Calculated properties

## tetragonal CaNb2Ir2 (space group I4/mmm, tetragonal), Ir-site Mn (Mn_Ir), 1 in 10
HISS results
electronic DOS in a window of about ±0.4 eV centered on the Fermi energy: 0.357 states/eV per atom

## ScAsTe (space group P4/nmm), neutral As-on-Sc antisite, 24-atom cell
HSE12s results
remark: doubtful
electronic DOS in a window of about ±0.4 eV centered on the Fermi energy: 0.232 states/eV per atom

## hexagonal Ti4ZnN3 (space group P6_3/mmc, hexagonal), N-site C (C_N) (site 2 of 2), 5.56% C
r²SCAN results
electronic DOS in a window of about ±0.4 eV centered on the Fermi energy: 0.455 states/eV per atom

## hexagonal MgNiP (space group P6_3/mmc, hexagonal), P-site Se (Se_P), 1 in 8
HSE results
electronic DOS in a window of about ±0.4 eV centered on the Fermi energy: 0.360 states/eV per atom

## tetragonal BaCaAu2 (space group P4/mmm, tetragonal), Ca-site Zr (Zr_Ca), 1 in 8
HISS results
electronic DOS in a window of about ±0.4 eV centered on the Fermi energy: 0.590 states/eV per atom

## NpS (space group Pm-3m), neutral S vacancy, 32-atom cell
N12 results
electronic DOS in a window of about ±0.4 eV centered on the Fermi energy: 2.508 states/eV per atom
spin polarization near the Fermi level: 84.36 %
cell spin magnetic moment: 73.59 μ_B
maximum atom-resolved spin moment: 4.302 μ_B

## Ca6Pd2Ge (space group P31m), Pt substituting for Pd, 1 in 6
r²SCAN results
electronic DOS in a window of about ±0.4 eV centered on the Fermi energy: 0.552 states/eV per atom

## orthorhombic TaMoNb4W10 (space group Amm2, orthorhombic)
MS2 results
electronic DOS in a window of about ±0.4 eV centered on the Fermi energy: 0.461 states/eV per atom

## GeSiC3 (space group Cm), neutral C vacancy (site 3 of 6), 30-atom cell
r²SCAN results
electronic DOS in a window of about ±0.4 eV centered on the Fermi energy: 0.130 states/eV per atom

## cubic CmO2 (space group Fm-3m, cubic)
r²SCAN results
remark: doubtful
electronic DOS in a window of about ±0.4 eV centered on the Fermi energy: 0.580 states/eV per atom
spin polarization near the Fermi level: 100 %

## MAX-phase niobium gallium carbide, C-site F (F_C), 1 in 8
r²SCAN results
electronic DOS in a window of about ±0.4 eV centered on the Fermi energy: 0.374 states/eV per atom

## trigonal Zr6PdBi2 (space group P31m, trigonal)
optB88-vdW results
electronic DOS in a window of about ±0.4 eV centered on the Fermi energy: 0.817 states/eV per atom

## PdNi2B (space group Cmcm)
GGA-PBEsol results
electronic DOS in a window of about ±0.4 eV centered on the Fermi energy: 0.732 states/eV per atom

## tetragonal FeCo2Ni2 (space group I4mm, tetragonal), Ni-site Au (Au_Ni) (next to 4 Fe and 8 Ni), 25% Au
mBEEF results
electronic DOS in a window of about ±0.4 eV centered on the Fermi energy: 0.800 states/eV per atom
spin polarization near the Fermi level: -65.52 %
cell spin magnetic moment: 15.1 μ_B
maximum atom-resolved spin moment: 2.937 μ_B

## monoclinic Hf2ZrScAl6 (space group C2, monoclinic)
vdW-DF3-opt2 results
electronic DOS in a window of about ±0.4 eV centered on the Fermi energy: 0.636 states/eV per atom

## tetragonal Rh3PtAl4 (space group P4/mmm, tetragonal)
r²SCAN+SOC results
electronic DOS in a window of about ±0.4 eV centered on the Fermi energy: 0.297 states/eV per atom

## tetragonal PdAuSb4 (space group P4/mmm, tetragonal)
HSE results
electronic DOS in a window of about ±0.4 eV centered on the Fermi energy: 0.326 states/eV per atom

## cubic TiFe4In (space group F-43m, cubic), neutral vacancy on the Ti sublattice (V_Ti), 24-atom cell
MGGAC results
remark: doubtful
electronic DOS in a window of about ±0.4 eV centered on the Fermi energy: 0.725 states/eV per atom
spin polarization near the Fermi level: -34.17 %
cell spin magnetic moment: 36.28 μ_B
maximum atom-resolved spin moment: 2.670 μ_B

## cubic AmO2 (americium(IV) oxide) (space group Fm-3m, cubic), O-site P (P_O), 1 in 16
HSE results
remark: doubtful
electronic DOS in a window of about ±0.4 eV centered on the Fermi energy: 0.354 states/eV per atom
spin polarization near the Fermi level: 94.00 %

## tetragonal LaPd4P2 (space group P4_2/mnm, tetragonal), P-site Te (Te_P), 1 in 8
r²SCAN results
electronic DOS in a window of about ±0.4 eV centered on the Fermi energy: 0.604 states/eV per atom

## orthorhombic Ta2Ge (space group Pnma, orthorhombic)
HSEsol results
electronic DOS in a window of about ±0.4 eV centered on the Fermi energy: 0.306 states/eV per atom

## orthorhombic In2AlSb3 (space group Pmmn, orthorhombic), neutral interstitial F (F_i), 24-atom cell
r²SCAN results
electronic DOS in a window of about ±0.4 eV centered on the Fermi energy: 0.317 states/eV per atom

## hexagonal BaSr4InAl5 (space group P-6m2, hexagonal), Al-site Mg (Mg_Al) (3-fold site), 1 in 20
DFT-LDA results
electronic DOS in a window of about ±0.4 eV centered on the Fermi energy: 0.587 states/eV per atom

## monoclinic CoNi2AuN (space group P2/m, monoclinic), N-site O (O_N), 1 in 6
r²SCAN results
electronic DOS in a window of about ±0.4 eV centered on the Fermi energy: 0.696 states/eV per atom
spin polarization near the Fermi level: -54.78 %
cell spin magnetic moment: 13.9 μ_B
maximum atom-resolved spin moment: 1.843 μ_B

## Nb3Se2, neutral vacancy on the Nb sublattice (V_Nb) (10-fold site) in a sheet, 45-atom cell
DFT-LDA results
electronic DOS in a window of about ±0.4 eV centered on the Fermi energy: 0.452 states/eV per atom

## E-phase TiNiSi, neutral Ni-on-Ti antisite defect (Ni_Ti), 24-atom cell
DFT-LDA results
electronic DOS in a window of about ±0.4 eV centered on the Fermi energy: 0.687 states/eV per atom

## hexagonal HfZrPd4In2 (space group P-6m2, hexagonal), neutral Zr self-interstitial (Zr_i), 32-atom cell
GGA-PBEsol results
electronic DOS in a window of about ±0.4 eV centered on the Fermi energy: 0.554 states/eV per atom

## monoclinic Au4AgIn (space group P2/m, monoclinic)
DFT-LDA results
electronic DOS in a window of about ±0.4 eV centered on the Fermi energy: 0.291 states/eV per atom

## hexagonal Ti5Ge3 (space group P6_3/mcm, hexagonal), Ti-site Cu (Cu_Ti) (15-fold site), 1 in 20
r²SCAN results
electronic DOS in a window of about ±0.4 eV centered on the Fermi energy: 0.654 states/eV per atom

## tetragonal V2MoFe (space group P4/mmm, tetragonal), Fe-site Cu (Cu_Fe), 1 in 8
DFT-LDA results
electronic DOS in a window of about ±0.4 eV centered on the Fermi energy: 0.907 states/eV per atom

## triclinic Ta3WMo8 (space group P1, triclinic), Mo-site Ti (Ti_Mo) (site 1 of 8), 1 in 16
r²SCAN results
electronic DOS in a window of about ±0.4 eV centered on the Fermi energy: 0.500 states/eV per atom

## rhombohedral Mg2IrAl3 (space group R-3m, rhombohedral), neutral Mg-on-Al antisite defect (Mg_Al), 24-atom cell
rev-vdW-DF2 results
electronic DOS in a window of about ±0.4 eV centered on the Fermi energy: 0.327 states/eV per atom